Calculated properties

Formula & Symmetry & Method & Density of states N(E) averaged over approximately E_F ± 0.4 eV [states/eV per atom] \\
\hline
Ti2AlN & P63/mmc & OFR2 & 0.439 \\